Calculated properties

wurtzite BeSe (P63mc), Be vacancy, in the growth that favours it most / r2SCAN with HSE06 band edges (remark: further charges may be stable) / defect formation energy at the valence band maximum (q = +2): 2.81 eV / defect formation energy at the valence band maximum (q = -1): 2.64 eV / defect formation energy at the valence band maximum (q = -2): 4.09 eV
HfSnSi<sub>2</sub>O<sub>7</sub> (C2), v<sub>Hf</sub> defect, growth conditions most conducive to defect formation / r2SCAN with HSE06 band edges (remark: further charges may be stable) / defect formation energy with E<sub>F</sub> halfway between the VBM and CBM: 1.58 eV
BaGaAlTe<sub>4</sub> (P4/nbm), La<sub>Ba</sub> defect, growth conditions most conducive to defect formation / r2SCAN+rVV10 with HSE06 band edges / defect formation energy with E<sub>F</sub> halfway between the VBM and CBM: 0.11 eV
CdS (cadmium sulfide) (P6<sub>3</sub>mc), S<sub>Cd</sub> defect, 2b position, fractional coordinates 1/3, 2/3, 0.25 / DD-RSH-CAM / ε(−1/−2) − E<sub>v</sub>: 2.50 eV / E<sub>c</sub> − ε(−1/−2): 0.28 eV